We ran DFT-r2SCAN on CaPd3 (space group I4/mmm) and found that its ρλ product along the least favorable axis is 36.4 ×10⁻¹⁶ Ω m².
When SrLaGe4 (space group I-4m2) is calculated with DFT-r2SCAN, the ρλ product along the least favorable axis is 29.3 ×10⁻¹⁶ Ω m².
When monoclinic La3CoAg (space group No. 12) is calculated with DFT-r2SCAN, the ρλ product along the least favorable axis is 37.8 ×10⁻¹⁶ Ω m².
We ran DFT-r2SCAN on orthorhombic Ba6RhAu2 (space group No. 58) and found that its ρλ product along the least favorable axis is 65.5 ×10⁻¹⁶ Ω m².
When Y2AuAl (space group P4/mmm) is calculated with DFT-r2SCAN, the ρλ product along the least favorable axis is 19.1 ×10⁻¹⁶ Ω m².
When ScHfZr2O (space group P4/mmm) is calculated with DFT-r2SCAN, the ρλ product along the least favorable axis is 12.2 ×10⁻¹⁶ Ω m².
We ran DFT-r2SCAN on tetragonal HfPdAs2 (space group No. 129) and found that its ρλ product along the least favorable axis is 24.0 ×10⁻¹⁶ Ω m².
We ran DFT-r2SCAN on hexagonal ScRhSn (space group No. 194) and found that its ρλ product along the least favorable axis is 17.1 ×10⁻¹⁶ Ω m².